Q: What does HISS give for the (010) face of Rh2Pd13 intermetallic (P-1) (11.6 Å film)?
A: The workfunction is 4.78 eV.

Task: estimate the r2SCAN+rVV10 result for the neutral Ni vacancy in nickel tin antimonide (Ni2SnSb) (P-6m2) (32-atom cell, from the pure elements).
Answer: ΔE_f 0.95 eV

Task: estimate the r2SCAN result for Ta substituting for Ti in gamma-TiAl (P4/mmm) (1 in 16).
Answer: mean density of states in a window of roughly ±0.4 eV centred on E_F 0.781 states/eV per atom

Q: What does PBEsol give for KCl3 (potassium trichloride) (P-1)?
A: The average volume per atom is 32.0 Å^3/atom.

Task: estimate the r2SCAN result for Mn substituting for Co in ScCoTiSi2 (C2/m) (1 in 6).
Answer: energy of substitution 0.91 eV

Task: estimate the HSE06 result for PtPdAgAl (P4mm).
Answer: mean density of states in a window of roughly ±0.4 eV centred on E_F 0.220 states/eV per atom

Q: What does r2SCAN give for substitutional Sb on the Ru site in NbRu2Al intermetallic (Fm-3m) (25% Sb)?
A: The average distance from the dopant site to its 8 nearest neighbors is 2.991 Å and the relative change in volume per atom is 13.14 %.

Task: estimate the PBEsol result for Nb2CrMn3Ru6 intermetallic (C2/m).
Answer: mean density of states in a window of roughly ±0.4 eV centred on E_F 0.848 states/eV per atom, spin polarisation in the vicinity of the Fermi level 52.00 %, maximum site-projected spin moment 3.204 Bohr magnetons and alloy formation enthalpy from the P4/mmm parent compounds NbMnRu2 and CrMnRu2 17.46 meV/atom

Q: What does r2SCAN+rVV10 give for Hf4InN (P2/m) (remark: doubtful: it includes the strain energy of another functional's geometry)?
A: The formation enthalpy is -0.80 eV per atom.

Task: estimate the r2SCAN result for GaB3N3P (P3m1).
Answer: average volume per atom 8.7 Å^3/atom

Task: estimate the PET-OMat-S+D3(BJ) (machine-learned potential) result for substitutional P on the S site (site 3 of 3) in barium platinum sulfide (Ba6PtS5) (C2/m) (1 in 15).
Answer: energy of substitution 2.94 eV

Task: estimate the r2SCAN+SOC result for a neutral Cu-on-Al antisite defect (14-fold site) in Rh4CuAl3 intermetallic (Pmmm) (32-atom cell, from the pure elements).
Answer: ΔE_f 2.52 eV

Task: estimate the r2SCAN+D3(BJ)-ATM result for substitutional Sb on the S site (site 2 of 3) in Cu2MgS4Si (Pmn2_1) (1 in 16).
Answer: total spin magnetic moment of the cell 1 Bohr magnetons and maximum site-projected spin moment 0.179 Bohr magnetons

Task: estimate the r2SCAN result for a neutral Ge-on-Sn antisite in HfSn2GeO8 (Immm) (24-atom cell).
Answer: E_onset (α = 10 μm⁻¹) 4.357 eV, optical reflectance for 589 nm light 12.94 %, real refractive index (589 nm) 2.124, Im(ñ) at 589 nm 0.001, real refractive index (193 nm) 2.434 and Im(ñ) at 193 nm 0.649

Task: estimate the HSE06 result for HfNi4Al3 intermetallic (P4/mmm).
Answer: mean density of states in a window of roughly ±0.4 eV centred on E_F 0.366 states/eV per atom

Task: estimate the HISS result for the neutral Ni vacancy in magnesium nickel phosphide (MgNi4P2) (P4_2/mnm) (28-atom cell).
Answer: mean density of states in a window of roughly ±0.4 eV centred on E_F 0.355 states/eV per atom

Q: What does PET-OMAD-S (machine-learned potential) give for zirconium tantalum germanide (Zr2TaGe2) (P4/mbm)?
A: The bulk modulus K is 140 GPa.

Task: estimate the r2SCAN result for mercury zinc telluride (HgZn2Te3) (Cc).
Answer: electron effective mass 0.07 mₑ

Task: estimate the LDA result for AgCu2Al2 intermetallic (P4/mbm).
Answer: mean density of states in a window of roughly ±0.2 eV centred on E_F 0.270 states/eV per atom

Task: estimate the HSEsol result for ordered MgBr0.5I1.5 (Pm).
Answer: electron effective mass 0.30 mₑ

Q: What does r2SCAN give for the (100) surface of BaZn2AsSb (P4/nmm) (9.7 Å film) (remark: doubtful)?
A: The mean density of states in a window of roughly ±0.2 eV centred on E_F is 0.299 states/eV per atom.

Q: What does HSE06 give for a (001) slab of lanthanum ruthenium telluride (La5RuTe4) (about 10 Å thick (on the ordered crystal's own axes), with Ir for the outermost Ru)?
A: The computed E_g is 0.00 eV.

Task: estimate the SCAN+rVV10 result for the (010) face of potassium gold cadmium sulfide (KAuCdS2) (P2/c) (21.4 Å film).
Answer: computed E_g 2.35 eV

Task: estimate the r2SCAN result for ordered Sr4As0.5P2.5 (I-4).
Answer: mean density of states in a window of roughly ±0.4 eV centred on E_F 0.861 states/eV per atom

Task: estimate the PET-MAD-S 1.6 (machine-learned potential) result for a neutral Al-on-Ge antisite defect in strontium gold aluminum germanide (Sr2Au4Al3Ge) (P-4m2) (40-atom cell, from the pure elements).
Answer: ΔE_f -0.62 eV

Task: estimate the PBEsol result for ZrS2 (zirconium disulphide) (Fd-3m).
Answer: isotropic shear modulus μ (Hill approximation) 28.53 GPa, isotropic Young's modulus in the Voigt–Reuss–Hill (VRH) scheme 69.82 GPa, elastic stiffness coefficient c11 68.65 GPa, elastic stiffness coefficient c12 28.82 GPa, elastic stiffness coefficient c44 36.30 GPa and Poisson's ratio (Voigt–Reuss–Hill average) 0.224

Task: estimate the vdW-DF2 result for the (10-10) surface of Hf2Si (P-62m) (6.3 Å film).
Answer: workfunction 3.62 eV

Q: What does HSE06 give for O substituting for F (2-fold site) in In2AlF6 (C2/m) (4.17% O)?
A: The mean density of states in a window of roughly ±0.4 eV centred on E_F is 0.018 states/eV per atom.

Q: What does PBEsol give for the neutral P vacancy (next to 4 Ga) in AlAs3Ga4P2 (P1) (30-atom cell)?
A: The computed energy gap between occupied and unoccupied states is 0.000 eV.

Q: What does HSE06 give for As2Fe3P2RuY2 (C2)?
A: The formation enthalpy is -0.59 eV per atom.

Q: What does HSE06 give for a neutral Ta vacancy in TaV2Si6 (C222) (36-atom cell, from the pure elements) (remark: doubtful: it includes the strain energy of another functional's geometry)?
A: The ΔE_f is 3.75 eV.

Q: What does AM05 give for MgVO3 (Cmcm)?
A: The maximum site-projected spin moment is 0.695 Bohr magnetons.